Computed values

DD-r2SCAN predicts that substitutional Hg on the Hf site in monoclinic hafnium dioxide (space group P21/c) (total spin moment of 1 μB in the +1 charge state and 0 μB in the 0 charge state) (remark: the host also self-traps holes; such values missed their lab check) has a vertical emission energy if radiative (hole capture at charge 0) of 0.54 eV and a vertical photoionization energy (hole release from charge +1) of 2.74 eV.